When PdBaGe₃ (I4mm) (-3% strain along the [110] axis, no transverse cell relaxation) is calculated with r²SCAN, the near-Fermi-level density of states (DOS, window half-width ≈ 0.2 eV) is 0.367 states/eV per atom, the strain energy is 8.006 meV/atom and the axial stress under uniaxial loading (tensile positive) is -4.048 GPa.